Computed values

compound & case & theory & remark & result \\
\hline
substrate-free Hf$_{0.5}$Zr$_{0.5}$O$_{2}$ film with a thickness of 8 cation layers, cut parallel to the (111) plane of the polar Pca21 crystal & c-axis polarization, alternating hafnium and zirconium planes, uptake of 4 H$_{2}$O per face, negative face gaining 1 H⁺ from the positive face, both per 45 Å² cell & r²SCAN+rVV10 & not checked against measurements & spacing between cation layers 7 and 8 (counted from the polarization's positive face) 2.940 Å \\
substrate-free HfO$_{2}$ film with a thickness of 8 cation layers, cut parallel to the (011) plane of the polar Pca21 crystal & polar axis: c, adsorbed NH$_{3}$: 3 per face, cell area: 37 Å² & r²SCAN+rVV10 & not checked against measurements & spacing between cation layers 7 and 8 (counted from the polarization's positive face) 1.683 Å \\
substrate-free ZrO$_{2}$ film with a thickness of 12 cation layers, cut parallel to the (101) plane of the polar Pca21 crystal & polarization along the c axis, (1×2) surface cell, 1 O²⁻ added to the positive side and 1 removed from the negative side per 74 Å² & r²SCAN+rVV10 & not checked against measurements & spacing between cation layers 7 and 8 (counted from the polarization's positive face) 1.824 Å; spacing between cation layers 8 and 9 (counted from the polarization's positive face) 1.836 Å; spacing between cation layers 9 and 10 (counted from the polarization's positive face) 1.823 Å; spacing between cation layers 10 and 11 (counted from the polarization's positive face) 1.898 Å; spacing between cation layers 11 and 12 (counted from the polarization's positive face) 1.680 Å \\
(110)-cut slab of B1-MgO (Fm-3m) with 16 cationic layers and vacuum on both sides & clean surface & r²SCAN+rVV10 & not checked against measurements & spacing between cation layers 7 and 8 (counted from the surface, mean of both faces) 1.479 Å; spacing between cation layers 8 and 9 (counted from the surface, mean of both faces) 1.482 Å \\
a free-standing (01-12) film of 14 cation layers cut from α (corundum, R-3c) Al2O3 & indexed on a 4.8 × 4.8 × 13.0 Å cell, bare & r²SCAN+rVV10 & not checked against measurements & spacing between cation layers 7 and 8 (counted from the surface, mean of both faces) 1.414 Å \\